{"compound": "Ni at the Σ3 (112)[1-10] symmetric tilt grain boundary in fcc Rh", "system": "one solute atom per 0.71 nm²", "method": "r²SCAN", "remark": "not checked against measurements", "ΔE_seg,FS from substitutional bulk Rh, minimum-energy site on either fracture surface, negative if bound [eV]": -0.30}